Simulation summary

When cubic LaAgZn2(110) (space group Fm-3m) (9.7 Å thin film) is calculated with r2SCAN meta-GGA, the average nearest-neighbor distance is 2.894 Å, the film thickness t from the outermost nuclear positions is 8.305 Å and the smallest interatomic separation is 2.786 Å. When trigonal Pb2SnSSe2(11-20) (space group P-3m1) (8.5 Å thin film) is calculated with r2SCAN meta-GGA, the average nearest-neighbor distance is 2.748 Å, the film thickness t from the outermost nuclear positions is 6.625 Å and the smallest interatomic separation is 2.740 Å. When orthorhombic Si2CSn(100) (space group Fmm2) (16.5 Å thin film) is calculated with r2SCAN meta-GGA, the average nearest-neighbor distance is 1.962 Å, the film thickness t from the outermost nuclear positions is 15.35 Å and the smallest interatomic separation is 1.788 Å. We ran r2SCAN meta-GGA on tetragonal PbClI(100) (space group P4/nmm) (9.5 Å thin film) and found that its average nearest-neighbor distance is 2.885 Å, its film thickness t from the outermost nuclear positions is 8.339 Å and its smallest interatomic separation is 2.709 Å. We ran r2SCAN meta-GGA on tetragonal TiRh5Zn2(100) (space group I4/mmm) (3.9 Å thin film) and found that its average nearest-neighbor distance is 2.495 Å, its film thickness t from the outermost nuclear positions is 2.376 Å and its smallest interatomic separation is 2.453 Å. When the (100) surface of Ca2Ag (space group I4/mmm) (7.3 Å film) is calculated with r2SCAN meta-GGA, the average nearest-neighbor distance is 3.104 Å, the film thickness t from the outermost nuclear positions is 5.570 Å and the smallest interatomic separation is 3.099 Å. We ran r2SCAN meta-GGA on hexagonal Mg3Ir2RhIn3(10-10) (space group P-62m) (19.9 Å thin film) and found that its average nearest-neighbor distance is 2.717 Å, its film thickness t from the outermost nuclear positions is 18.22 Å and its smallest interatomic separation is 2.629 Å. We ran HSE06 hybrid DFT on the (11-20) surface of Sc2Te3 (space group R-3) (7.0 Å film) and found that its average nearest-neighbor distance is 2.810 Å, its film thickness t from the outermost nuclear positions is 6.182 Å and its smallest interatomic separation is 2.729 Å. We ran DFT (PBEsol) on a (100) thin film of TaCoNi2 (thickness of about 7 Å, with substitution of the outermost Co by Mn) and found that its average nearest-neighbor distance is 2.451 Å, its distance between the outermost atomic planes is 5.723 Å and its distance from a substituent to the closest unsubstituted atom of the slab is 2.519 Å. We ran r2SCAN meta-GGA on monoclinic Mg2PdAu8(001) (space group C2/m) (12.4 Å thin film) and found that its average nearest-neighbor distance is 2.788 Å, its film thickness t from the outermost nuclear positions is 11.49 Å and its smallest interatomic separation is 2.710 Å. When rhombohedral hafnium(IV) nitride(11-20) (space group R-3m) (5.1 Å thin film) is calculated with HSE06 hybrid DFT, the average nearest-neighbor distance is 2.066 Å, the film thickness t from the outermost nuclear positions is 3.816 Å and the smallest interatomic separation is 1.971 Å. We ran r²SCAN+D3(BJ) on a sheet of BiTe2 (space group C2/m) (2 layers) and found that its average nearest-neighbor distance is 2.841 Å, its distance between the outermost atomic planes is 8.898 Å and its mean layer spacing is 5.360 Å. When rhombohedral Cu7Al6(10-11) (space group R-3m) (12.4 Å thin film) is calculated with r2SCAN meta-GGA, the average nearest-neighbor distance is 2.478 Å, the film thickness t from the outermost nuclear positions is 11.67 Å and the smallest interatomic separation is 2.363 Å. We ran HSE06 hybrid DFT on monoclinic VTaO4(010) (space group P21/c) (4.7 Å thin film) and found that its average nearest-neighbor distance is 1.876 Å, its film thickness t from the outermost nuclear positions is 4.417 Å and its smallest interatomic separation is 1.837 Å. We ran r2SCAN meta-GGA on the (110) surface of NaMnSi2O6 (space group C2/c) (12.6 Å film) and found that its average nearest-neighbor distance is 1.715 Å, its film thickness t from the outermost nuclear positions is 12.16 Å and its smallest interatomic separation is 1.604 Å. We ran HSE06 hybrid DFT on orthorhombic CaTiN2(100) (space group Pmmn) (3.6 Å thin film) and found that its average nearest-neighbor distance is 1.947 Å, its film thickness t from the outermost nuclear positions is 1.904 Å and its smallest interatomic separation is 1.794 Å. We ran r2SCAN meta-GGA on orthorhombic Ag7Zn2Ga2(010) (space group Imm2) (5.9 Å thin film) and found that its average nearest-neighbor distance is 2.657 Å, its film thickness t from the outermost nuclear positions is 4.411 Å and its smallest interatomic separation is 2.604 Å. We ran r2SCAN meta-GGA on tetragonal Pd4P(110) (space group I41/a) (7.2 Å thin film) and found that its average nearest-neighbor distance is 2.310 Å, its film thickness t from the outermost nuclear positions is 5.942 Å and its smallest interatomic separation is 2.276 Å. We ran r2SCAN meta-GGA on the (010) surface of Ba2Cu3O5 (space group Immm) (7.9 Å film) and found that its average nearest-neighbor distance is 2.023 Å, its film thickness t from the outermost nuclear positions is 6.365 Å and its smallest interatomic separation is 1.795 Å. We ran r2SCAN meta-GGA on trigonal PdAuCuSn2(11-20) (space group P3m1) (6.6 Å thin film) and found that its average nearest-neighbor distance is 2.682 Å, its film thickness t from the outermost nuclear positions is 4.753 Å and its smallest interatomic separation is 2.606 Å. When tetragonal LaRuNiAs2(100) (space group P4/nmm) (4.2 Å thin film) is calculated with r2SCAN meta-GGA, the average nearest-neighbor distance is 2.485 Å, the film thickness t from the outermost nuclear positions is 2.699 Å and the smallest interatomic separation is 2.378 Å. We ran r2SCAN meta-GGA on tetragonal RuNi2Al3(101) (space group P4/mmm) (11.2 Å thin film) and found that its average nearest-neighbor distance is 2.453 Å, its film thickness t from the outermost nuclear positions is 9.956 Å and its smallest interatomic separation is 2.375 Å. We ran r2SCAN meta-GGA on orthorhombic Sr2Ga3(100) (space group Fdd2) (10.4 Å thin film) and found that its average nearest-neighbor distance is 2.794 Å, its film thickness t from the outermost nuclear positions is 9.905 Å and its smallest interatomic separation is 2.482 Å. We ran r2SCAN meta-GGA on the (10-10) surface of alpha-NiS (space group P63/mmc) (11.8 Å film) and found that its average nearest-neighbor distance is 2.326 Å, its film thickness t from the outermost nuclear positions is 10.76 Å and its smallest interatomic separation is 2.312 Å. When rhombohedral Al5P3AsSb(11-20) (space group R3m) (8.0 Å thin film) is calculated with HSE06 hybrid DFT, the average nearest-neighbor distance is 2.385 Å, the film thickness t from the outermost nuclear positions is 7.332 Å and the smallest interatomic separation is 2.316 Å. We ran DFT (PBEsol) on a (11-20) thin film of platinum monoboride (thickness of about 9 Å, with substitution of the outermost Pt by Ni) and found that its average nearest-neighbor distance is 1.931 Å, its distance between the outermost atomic planes is 7.096 Å and its distance from a substituent to the closest unsubstituted atom of the slab is 1.948 Å. We ran r2SCAN meta-GGA on monoclinic Rb4Hg2O(010) (space group C2/m) (4.2 Å thin film) and found that its average nearest-neighbor distance is 2.668 Å, its film thickness t from the outermost nuclear positions is 2.867 Å and its smallest interatomic separation is 2.546 Å. We ran r2SCAN meta-GGA on tetragonal MgAuCu2(100) (space group I4/mmm) (7.7 Å thin film) and found that its average nearest-neighbor distance is 2.628 Å, its film thickness t from the outermost nuclear positions is 6.053 Å and its smallest interatomic separation is 2.586 Å. We ran r2SCAN meta-GGA on cubic CaYAuAg(110) (space group F-43m) (7.6 Å thin film) and found that its average nearest-neighbor distance is 3.009 Å, its film thickness t from the outermost nuclear positions is 5.466 Å and its smallest interatomic separation is 2.887 Å. When the (100) surface of GaTaO4 (space group C2/m) (18.0 Å film) is calculated with HSE06 hybrid DFT, the average nearest-neighbor distance is 1.880 Å, the film thickness t from the outermost nuclear positions is 17.92 Å and the smallest interatomic separation is 1.747 Å. We ran DFT (PBEsol) on orthorhombic chromium monoboride(100) (space group Cmcm) (5.8 Å thin film) and found that its average nearest-neighbor distance is 1.921 Å, its film thickness t from the outermost nuclear positions is 4.353 Å and its smallest interatomic separation is 1.731 Å. We ran r2SCAN meta-GGA on rutile tungsten dioxide(101) (9.4 Å thin film) and found that its average nearest-neighbor distance is 1.942 Å, its film thickness t from the outermost nuclear positions is 8.326 Å and its smallest interatomic separation is 1.866 Å.